## Li3La3Te2O12 (space group Ia-3d)
HSE06 results
formation enthalpy: -2.39 eV per atom

## GaTiO3F (space group P4/m), (100) surface
r2SCAN results
surface energy σ: 0.37 J/m2

## Cr7IrNb8O32 (space group P-1)
r2SCAN+U results
remark: the magnetic order is undecided
total magnetic moment per atom: 0.06 Bohr magnetons per atom

## CuAlSnGeN4 (space group I-4)
r2SCAN results
mean atomic volume: 11.9 Å3/atom